DFT results

BaMgPt2In (I-4m2) was studied in HSE, where its bulk elastic modulus equals 74 GPa. Within LDA, neutral antisite iodine on the bromine sublattice (I(Br)) in Sr2H2BrI (P4mm) (24-atom cell, from the pure elements) (remark: doubtful: it includes the strain energy of another functional's geometry) is found to have a ΔEf of 0.5 eV. The neutral calcium vacancy (V(Ca)) (next to 12 Al, 3 Ca and 1 Y) in Ca3YAl8 (P3m1) (36-atom cell, from the pure elements) was studied in HSE (remark: doubtful: it includes the strain energy of another functional's geometry), where its ΔEf equals 1.8 eV. Within HISS, ZrWCoSi2(100) surface (I-4m2) (5.6 Å film) is found to have a net spin moment of 0.5 Bohr magnetons per atom.